Calculated properties

[DFT (PBEsol)] Al2 In1 O6 Y1 [Cm, #8]: mean distance between the yttrium site and the 6 closest atoms = 2.241 Å
[DFT (PBE)] Al1 N5 Y4 [C2/m, #12]: mean distance between the yttrium site and the 6 closest atoms = 2.416 Å
[DFT (PBE)] β-Y₂Si₂O₇ [C2/m, #12]: mean distance between the yttrium site and the 6 closest atoms = 2.285 Å
[DFT (r2SCAN)] Sc4In3YN8 [Pm]: mean distance between the yttrium site and the 6 closest atoms = 2.350 Å
[DFT (PBEsol)] Ga1 Se4 Tl2 Y1 [P2/m, #10]: mean distance between the yttrium site and the 6 closest atoms = 2.830 Å